Cd5HgTe6 (P1), Bi substituting for Cd (site 4 of 5), 1 in 10 by PBEsol+D3 (remark: doubtful: it includes the strain energy of another functional's geometry) -> ΔE_sub 1.91 eV
In₇P₃As₄ (R3, no. 146), Te_As (site 2 of 2), site fraction 1/8 by r2SCAN+D3(BJ)-ATM (remark: doubtful: it includes the strain energy of another functional's geometry) -> ΔE_sub 0.48 eV
SrCaSn2O6 (Pmn21), Cl substituting for O (site 4 of 4), 1 in 24 by HSE (remark: doubtful: it includes the strain energy of another functional's geometry) -> ΔE_sub 4.34 eV
La2Zn6Ge3 (P-62m), Al substituting for Zn (7-fold site), 1 in 18 by BEEF-vdW (remark: doubtful: it includes the strain energy of another functional's geometry) -> ΔE_sub 0.25 eV
Cu₃PS₄ (Pmn2₁, no. 31), Hg_Cu (site 1 of 2), site fraction 1/12 by mBEEF (remark: doubtful: it includes the strain energy of another functional's geometry) -> ΔE_sub 1.91 eV
NbHf₃C₄ (Cmmm, no. 65), Si_C (next to 4 Hf and 2 Nb), site fraction 1/16 by HSE -> ΔE_sub 3.17 eV
rhombohedral NbKO₃ (R3m, no. 160), Se_Nb, site fraction 1/9 by LDA (remark: doubtful: it includes the strain energy of another functional's geometry) -> ΔE_sub 9.12 eV
HP-clinoenstatite MgSiO₃, Nb_Si, site fraction 1/8 by LDA (remark: doubtful: it includes the strain energy of another functional's geometry) -> ΔE_sub 3.03 eV
GaTi₄C₂Se (P-6m2, no. 187), Nb_Ti (site 2 of 2), site fraction 1/16 by GGA-PBEsol -> ΔE_sub 0.23 eV
InAuMg₂ (P4/mmm, no. 123), Ca_Mg, site fraction 1/16 by SevenNet-l3i5 (machine-learned potential) -> ΔE_sub -0.55 eV
In₆Zr₅Hf (Immm, no. 71), Nb_Zr (site 3 of 3), site fraction 1/15 by PET-OMat-S (machine-learned potential) -> ΔE_sub 0.69 eV
Al6C3N2 (R-3m), F substituting for N, 1 in 8 by r²SCAN -> ΔE_sub 0.30 eV